Calculated properties

amorphous In-Ga-Zn-O (In:Ga:Zn = 3:1:1), O atom (bonded to 2 In and 1 Ga; 2.79 Å from the defect) at interstitial H (charge -1; as H on metal; nearest metals In at 1.9 Å, In at 2.2 Å, Ga at 2.8 Å, Zn at 2.9 Å and In at 2.9 Å); r²SCAN (remark: such values missed their lab check; a learned potential made the glass; usually not the lowest form at this charge); ¹⁷O quadrupole coupling constant (C_Q): 5.75 MHz; ηQ: 0.40
amorphous InGaZnO4 (cooled at 270 K/ps), O atom (bonded to 2 Ga and 1 Zn; 3.71 Å from the defect) at an O vacancy with one H 2.1 Å away (charge -1; as H on metal; the missing O was bonded to 1 Ga and 3 Zn; the metals nearest to the vacant site are Ga at 1.7 Å, Zn at 1.8 Å, Zn at 2.0 Å, Zn at 2.6 Å and Zn at 2.7 Å); r²SCAN (remark: such values missed their lab check; a learned potential made the glass; it may ionize in a larger cell; metals trap two of the electrons, and in HSE06 such forms are almost never as stable as charge +1; includes a lasting rearrangement of the glass); ¹⁷O quadrupole coupling constant (C_Q): 3.63 MHz; ηQ: 0.77
amorphous In-Ga-Zn-O (In:Ga:Zn = 4:1:1), O atom (neighbours In at 2.14 Å (which has 5 O), In at 2.16 Å (5 O), In at 2.21 Å (5 O), In at 2.23 Å (6 O); 2.68 Å from the defect) at an O vacancy holding one H (charge +1; as H on metal; the missing O was bonded to 4 In; nearest metals In at 2.1 Å, In at 2.2 Å, In at 2.3 Å, In at 2.8 Å and In at 3.8 Å); HSE06 on r2SCAN geometries (remark: such values missed their lab check; a learned potential made the glass); ¹⁷O quadrupole coupling constant (C_Q): -2.58 MHz; ηQ: 0.53
amorphous In-Ga oxide (In:Ga = 2:1), O atom (bonded to 3 In and 1 Ga; to 2 In and 1 Ga without the defect; 3.13 Å from the defect) at an O vacancy (charge 0; the missing O was bonded to 1 In and 2 Ga; nearest metals In at 1.5 Å, Ga at 1.9 Å, In at 3.2 Å, Ga at 3.2 Å and Ga at 3.4 Å); r²SCAN (remark: such values missed their lab check; a learned potential made the glass; includes a lasting rearrangement of the glass); ¹⁷O quadrupole coupling constant (C_Q): 2.54 MHz; ηQ: 0.78